{"compound": "Ba4PtTi2O10", "space_group": "No. 64", "method": "r2SCAN+SOC", "spin splitting of the valence band [meV]": 0.00, "spin-splitting parameter α of the valence band [eV Å]": 0.00, "CB spin splitting [meV]": 0.00, "coefficient α of the linear-in-k spin splitting in the conduction band [eV Å]": 0.00}
{"compound": "CsKHI3", "space_group": "No. 63", "method": "r2SCAN+rVV10", "ΔE_hull [meV/atom]": 66, "E_coh per atom [eV/atom]": 2.52, "ρ [g/cm³]": 3.51, "E_form (SOC) [eV/atom]": -1.105}
{"compound": "Zr3C2Sb", "space_group": "No. 194", "method": "r2SCAN meta-GGA", "ωp [eV]": 4.69, "square root of the mean-square Fermi velocity [×10⁵ m/s]": 6.30, "figure of merit ρ0λ [×10⁻¹⁶ Ω m²]": 14.6, "ħω_p,min [eV]": 2.95, "ħω_p (max) [eV]": 5.35, "product of bulk resistivity and mean free path (ρ0λ) along the optimal axis [×10⁻¹⁶ Ω m²]": 11.5}
{"compound": "NbPtSe5", "space_group": "No. 63", "method": "r2SCAN+rVV10", "formation energy from the elements [eV/atom]": -0.62}
{"compound": "Ca2Ga6Al", "space_group": "No. 164", "method": "r2SCAN meta-GGA", "Ga–Ga nearest-neighbor distance [Å]": 2.63, "nearest-neighbour Ga–Al distance [Å]": 2.68, "nearest-neighbour Ca–Ga distance [Å]": 3.16}
{"compound": "Co3Pt2Ga8", "space_group": "Cmmm", "method": "r2SCAN meta-GGA", "C44 [GPa]": 56.8, "C55 [GPa]": 49.6, "C66 [GPa]": 56.3}
{"compound": "Ac2OsO6", "space_group": "No. 14", "method": "HSE06 hybrid DFT", "calculated electronic band gap [eV]": 1.53}
{"compound": "CsAg3SeS", "space_group": "P3m1", "method": "r2SCAN+rVV10", "formation energy from the elements [eV/atom]": -0.48}